{"formula": "wurtzite aluminum nitride", "case": "B_Al-B_Al pair, charge +1, spin 1/2, about C1 symmetry, nucleus: Al with 4 N at 1.88 to 1.93 Å, 4.29 Å from the atom with the most spin", "xc": "r2SCAN on HSE06 geometries", "²⁷Al quadrupolar coupling constant [MHz]": 2.20, "site spin magnetisation (Voronoi-cell integration) [electrons]": 0.012}
{"formula": "θ-alumina", "case": "Mg_Al-Hf_Al pair, charge +1, spin 1/2, on the Al site with 6 O at a mean 1.93 Å and the Al site with 6 O at a mean 1.93 Å, about C1 symmetry, nucleus: Al with 6 O at 1.87 to 1.96 Å, 1.96 Å from the atom with the most spin", "xc": "r2SCAN on HSE06 geometries", "remark": "HSE06, which gave the structure, may spread the hole too far", "²⁷Al quadrupolar coupling constant [MHz]": 2.95, "site spin magnetisation (Voronoi-cell integration) [electrons]": -0.006}